Calculated properties

r2SCAN run on Ga₂Gd in #131 finished: bulk modulus B = 82 GPa
r2SCAN run on AlCdLu in #186, spin-restricted finished: bulk modulus B = 74 GPa